Computed values

Hf5In intermetallic (P4/mmm) by r2SCAN → density 12.74 g/cm^3, formation energy with respect to competing phases 20 meV per atom, atomisation energy per atom 5.81 eV per atom, density of states at the Fermi level 0.87 per eV per atom
BaSn3O4 (barium tin oxide) (P-62c), carriers: holes by a thermal average over PBEsol's bands (fitted to HSE06's) → valence-band conductivity effective mass based on HSE06 bands 1.085 m0
Zr2Ga3 intermetallic (Fdd2) by r2SCAN → modulus of elasticity in shear 75 GPa, Young's modulus E 187 GPa
SrLaTa2O3N3 (11-1) surface (Cm) by r2SCAN → surface formation energy 1.51 J m⁻²
AgZn2InTe4 (silver zinc indium telluride) (I-4), temperature: 600, bands: hse06, carriers: electrons, doping: 19 by strained cells' levels (r2SCAN, without spin-orbit coupling) → electron DP constant 5.5 eV
Sc3Sb2As (Immm) by r2SCAN, with independent particles → extinction coefficient k of the film at 365 nm 2.31, refractive index n of the film at 365 nm 2.77
LaAgZnAs2 (lanthanum silver zinc arsenide) (P3m1) by HSE06 → volume per atom 22.9 A^3/atom
chalcopyrite copper aluminium ditelluride (110) surface by r2SCAN+rVV10 → IP 5.19 eV
Ca4Nb6O19 (calcium niobium oxide) (I23) by r2SCAN+rVV10 → calculated VBM–CBM gap 2.55 eV
Sb4AsTe7 (P-3m1) by G₀W₀@r2SCAN → G0W0 band narrowing at the Fermi level (r2SCAN starting point) -4 %, occupied bandwidth from G₀W₀ on top of r²SCAN 6.39 eV, G0W0 quasiparticle weight at the Fermi level (r2SCAN starting point) 0.738
KZnPO4 (potassium zinc orthophosphate) (Pna21) by r2SCAN → density 3.26 g/cm^3, formation energy with respect to competing phases 10 meV per atom, atomisation energy per atom 4.75 eV per atom
FeCo4Al3 intermetallic (P4/mmm) by r2SCAN → B0 192 GPa